ordered Si$_{0.5}$Sn$_{0.5}$ (No. 53), (100) surface, film thickness: 6.3 Å, termination: H
functional: r²SCAN
surface formation energy with respect to the bulk and H$_{2}$ molecules: 0.197 J/m2